Computed values

r2SCAN meta-GGA predicts that orthorhombic C2Si3 (Imm2) has a D(E) averaged from about 0.2 eV below to about 0.2 eV above E_F of 0.302 states/eV per atom.
r2SCAN meta-GGA predicts that HfRuB (P-62m) (on the lattice of HfFeB) has a D(E) averaged from about 0.2 eV below to about 0.2 eV above E_F of 0.256 states/eV per atom.